Computed values

Compound & Symmetry & Case & Functional & Remark & Result \\
\hline
pristine Ir(111) & - & band of the symmetric Ir-C stretch of CH bonded to two C and Ir (one mode per cell) at the reacting site after the step RuCp2 → Ru(C5H5)* + C5H5*, 1.0 nm² supercell & r2SCAN+rVV10 & such values missed their lab check in r2SCAN+rVV10; the product may have lower forms & harmonic normal-mode frequency 376 cm⁻¹; harmonic frequency of the deuterated isotopologue (D replacing H) 372 cm⁻¹ \\
amorphous SiO2 with 4.1 OH per nm² & - & reaction O-H* + O-Zr(OH)3* → (O)2Zr(OH)2* + H2O (condensation; following O-H* + ZrCl4 → O-ZrCl3* + HCl and then O-ZrCl3* + H2O → O-ZrCl2(OH)* + HCl and then O-ZrCl2(OH)* + H2O → O-ZrCl(OH)2* + HCl and then O-ZrCl(OH)2* + H2O → O-Zr(OH)3* + HCl; the grafted Zr is bonded to one O and one OH of the surface), 1.45 nm² cell & r2SCAN+rVV10 & one patch of a glass that a learned potential made & zero-point energy correction to the activation energy -0.08 eV \\
vanadium aluminum carbide (V2AlC) & P63/mmc, No. 194 & interstitial Rh diffusion & PBEsol on r2SCAN geometries & not checked against measurements & migration energy in the (001) plane 0.25 eV; transition-state solution energy of Rh, highest saddle, vs. elemental bulk Rh 2.42 eV \\
amorphous Ga-Zn oxide (Ga:Zn = 1:1) & - & Zn atom (bonded to 4 O; 3.69 Å from the defect) at an O vacancy (charge 0; the missing O was bonded to 3 Ga; nearest metals Ga at 1.5 Å, Ga at 1.9 Å, Ga at 2.1 Å, Zn at 3.2 Å and Zn at 3.6 Å) & HSE06 on r2SCAN geometries & such values missed their lab check; a learned potential made the glass; includes a lasting rearrangement of the glass & ⁶⁷Zn NMR quadrupolar coupling parameter C_Q -17.6 MHz \\
bare Pt(111) surface & - & surface Pt atom (bonded to 9 Pt, and to Cl of the adsorbate; level with the adsorbate-free surface's top heavy atom; one of 3 alike) beside reacted HCl (split into Cl (on Pt) and H (on Pt)), 0.94 nm⁻² coverage & RPBE ΔSCF on r2SCAN+rVV10 geometries & other products may be lower & Pt 4f7/2 core-level binding energy (CLBE, Fermi-level reference, aligned to one measured peak) 70.95 eV; platinum 4f7/2 core-electron binding energy shift (ΔCEBE) from the same level in the substrate -0.12 eV \\
zinc-blende ZnS & F-43m & Al on Zn's site next to Al on Zn's site, in its lowest form at each charge & HSE & not checked against measurements & lowest eigenvalue of the elastic dipole tensor in charge state 0 (positive for lattice expansion) -1.8 eV; intermediate principal elastic dipole component, charge 0 (sign convention: positive = expansive) 0.9 eV; largest eigenvalue of the defect force-dipole tensor at charge 0 (positive when the defect expands the lattice) 2.0 eV \\
silicon diffusing along a symmetric Σ3 (111)[1-10] tilt grain boundary in BCC molybdenum & - & - & r²SCAN & this method missed its lab check & Si interstitial/interstitialcy migration energy, [1-10] direction 1.85 eV; Si interstitial/interstitialcy migration energy, [11-2] direction 1.85 eV \\
bare Co(0001) surface & - & F atom (bonded to W, and to Co of the surface; F-W 1.99 Å, F-surface Co 2.09 Å; one of 2 alike) of intact adsorbed WF6, 1.19 nm⁻² coverage & r2SCAN ΔSCF on r2SCAN+rVV10 geometries & its lab check passed, but had no case like this; partly dissociated, with a bond stretched by over 18% & F 1s core-level binding energy (CLBE, Fermi-level reference, aligned to one measured peak) 683.97 eV \\
the gas-phase protolysis Sn(CH3)4 + CH3OH → Sn(CH3O)(CH3)3 + CH4 & - & - & transition-state theory with Eckart tunneling on CCSD(T)//ωB97X-D3(BJ) & the same calculation in ωB97M-V missed its lab check on rates; its basis overbinds saddles with such heavy atoms, so the barrier is probably too low & log₁₀[k_∞(100 °C)/(cm³ molec⁻¹ s⁻¹)] -32.3; log₁₀[k_∞(200 °C)/(cm³ molec⁻¹ s⁻¹)] -28.4; log₁₀[k_∞(300 °C)/(cm³ molec⁻¹ s⁻¹)] -25.8; log₁₀[k_∞(400 °C)/(cm³ molec⁻¹ s⁻¹)] -23.9 \\
a-InZnO (In:Zn = 5:1) & - & In atom (bonded to 6 O; 3.11 Å from the defect) at interstitial H (charge +1; as a hydroxyl; nearest metals In at 2.4 Å, In at 2.6 Å, Zn at 2.8 Å, In at 2.8 Å and In at 2.8 Å) & LAK on r2SCAN geometries & such values missed their lab check, which had only other elements; a learned potential made the glass & ¹¹⁵In C_Q -181 MHz \\
pristine Ru(0001) & - & band of the skeletal bend at Si bonded to three F and two Ru (mixed with the symmetric Ru-Si stretch of Si bonded to three F and two Ru; the higher in wavenumber of 2 such; one mode per cell) at the reacting site before the step F* + SiF3* → SiF4 (earlier: SiF4 dissociates at its bond to F), 1.0 nm² supercell & rev-vdW-DF2 & not checked against measurements & surface-normal component of the infrared intensity per cell 36 km/mol \\
vacuum-separated Hf0.5Zr0.5O2 (100) slab containing 8 cation planes and constructed from the tetragonal structure (space group P42/nmc) & - & indices based on a 3.6 × 3.6 × 5.2 Å unit cell, layered Hf/Zr ordering, 3 adsorbed NH3 per face, 37 Å² surface cell & r2SCAN+rVV10 & not checked against measurements; some molecules are loosely bound and turn easily; sensitive to the arrangement of H & absolute electrostatic potential energy difference between the vacuum regions on either side of the slab 0.00 eV \\
(La, Ta)-codoped t-HfO2 (P42/nmc) with dopants on 6.25% and 6.25% of cation sites, respectively & - & epitaxially strained to the (001) plane of the polar phase at 0% biaxial strain, in its own lowest-energy orientation, single Hf28La2Ta2O64 SQS & GGA-PBEsol & the same calculation in r2SCAN+rVV10 missed its lab check; the tetragonal cell is distorted, and is tetragonal only on average & energy relative to the polar o-phase (Pca2_1) film 37.8 meV per formula unit \\
a-InGaZnO (In:Ga:Zn = 2:1:3) & - & 12 Ga atoms, defect-free, melt-quenched sample 4 & HSE06 on r2SCAN geometries & such values missed their lab check; a learned potential made the glass & mean absolute ⁷¹Ga quadrupolar coupling constant C_Q over all sites 15.5 MHz; mean absolute ⁷¹Ga C_Q of the 10 GaO4 sites 15.1 MHz \\
clean InP(110) & - & reaction Zn(C2H5)2(g) → ZnC2H5* + C2H5* (dissociative adsorption; ZnC2H5 goes to the P atom and C2H5 to the In atom) at two bonded surface atoms (bare In and bare P), 1.47 nm² cell & r2SCAN+rVV10 & - & TS bond length of the new Zn-P bond 2.49 Å; TS bond length of the new C-In bond 2.41 Å; saddle-point distance R(Zn···C) of the bond broken in the reaction 2.19 Å \\
O interstitial near the amorphous HfO2/monolayer MoS2 interface & - & 0.1 Å into the monolayer MoS2 from interface 2, bonded to 3 Hf at charge +2, bonded to 3 Hf at charge -2 & HSE06+D3(BJ) & one site in one model; shallow levels aren't counted; includes a wider rearrangement of the stack; the defect moves or rebonds away from this site; a charge that is stable in HSE06 wasn't tried in r2SCAN; its depth differs with its charge & thermodynamically stable charge state for a Fermi energy at the VBM of single-layer MoS2 2 e; thermodynamically stable charge state q at E_F = E_c of monolayer MoS2 -2 e \\